Simulation summary

Q: What does PBEsol on HSE06 geometries give for the C–F complex (C_i–F_i) in diamond cubic Si (charge 0, spin 1/2, about Cs symmetry, nucleus: Si with 4 Si at 2.30 to 2.37 Å, 3.4 Å from the atom with the most spin, mean of 2 alike) (remark: sensitive to the k-mesh)?
A: The atomic spin population (Voronoi partitioning) is 0.028 electrons.